bare wurtzite ZnO(10-10), surface Zn atom (bonded to 3 O, and to Cl of the adsorbate; 0.1 Å below the adsorbate-free surface's top heavy atom) beside the adsorbed product of the step TiCl3* → TiCl2* + Cl* (earlier: TiCl4 dissociates at its bond to Cl), coverage 0.75 per nm² | PBEsol ΔSCF on r2SCAN+rVV10 geometries (remark: its lab check passed, but had no case like this; its calibration, in a metal, may not carry over; the product may have lower forms) | core-level Zn 2p3/2 binding energy (from the vacuum level of the adsorbate-free surface, calibrated to one measured line) 1026.94 eV